MACE-MPA-0 (machine-learned potential) predicts that NbGe2 in I4/mmm has a Voigt–Reuss–Hill shear modulus of 87.36 GPa, a Hill-averaged Young's modulus of 221.4 GPa, a c$_{11}$ of 229.9 GPa, a c$_{12}$ of 117.0 GPa, a c$_{13}$ of 97.69 GPa and a c$_{33}$ of 360.4 GPa. WC predicts that Ag$_2$PbCl$_4$ in No. 12 has a Voigt–Reuss–Hill shear modulus of 5.90 GPa, a Hill-averaged Young's modulus of 16.55 GPa, a ν$_H$ of 0.402, an isotropic aggregate V$_P$ of 2.664 km/s and a shear sound speed (polycrystalline) of 1.078 km/s.